First-principles data

r²SCAN predicts that BaCuSnSb in No. 11 has an a-axis lattice constant of 4.807 Å, a b-axis lattice constant of 4.863 Å and a unit-cell parameter c of 9.729 Å.
r²SCAN gives Cl substituting for Br in Cs2HfBrI5 in I4mm (1 in 4) an a-axis lattice constant of 8.324 Å, a unit-cell parameter c of 11.54 Å, a ⟨d_NN⟩ at the dopant site of 2.409 Å and a relative change in volume per atom of -0.134 %.
r²SCAN predicts that In2Ga6P7As in R3m has an a-axis lattice constant of 3.951 Å and a unit-cell parameter c of 77.75 Å.
r²SCAN gives Zr3Co2Ga4 in P-6 an a-axis lattice constant of 6.615 Å and a unit-cell parameter c of 3.806 Å.
r2SCAN+rVV10 predicts that Fe substituting for V in Hf2TiV2S10 in P-3m1 (1 in 6) has an a-axis lattice constant of 3.480 Å, a unit-cell parameter c of 28.48 Å, an average bond length at the dopant site (6 nearest neighbors) of 2.373 Å and a relative change in volume per atom of 0.481 %.
r²SCAN gives CoPS in Pca21 an a-axis lattice constant of 5.401 Å, a b-axis lattice constant of 5.423 Å and a unit-cell parameter c of 5.390 Å.
r²SCAN gives a titanium dopant on a zirconium site (Ti(Zr)) (16-fold site) in ZrCuAl2 in No. 12 (1 in every 9 substituted) an a-axis lattice constant of 9.118 Å, a b-axis lattice constant of 5.266 Å, a unit-cell parameter c of 8.491 Å, an average bond length at the dopant site (16 nearest neighbors) of 3.057 Å and a relative change in volume per atom of -0.931 %.
r²SCAN predicts that ScZn4Ga2 in P2/m has an a-axis lattice constant of 3.955 Å, a b-axis lattice constant of 3.888 Å, a unit-cell parameter c of 7.580 Å, a density ρ of 6.570 g cm⁻³, a nearest-neighbor distance averaged over all atoms of 2.537 Å and a mean Sc–neighbor distance (16 nearest neighbors) of 3.193 Å.